glassy InGaZnO4, O atom (bonded to 2 In, 1 Ga and 1 Zn; 3.97 Å from the defect) at interstitial H (charge -1; as H on metal; nearest metals Zn at 1.6 Å, In at 2.1 Å, Zn at 2.8 Å, In at 3.0 Å and Ga at 3.3 Å) / HSE06 on r2SCAN geometries (remark: such values missed their lab check; a learned potential made the glass; usually not the lowest form at this charge) / ¹⁷O C_Q 3.46 MHz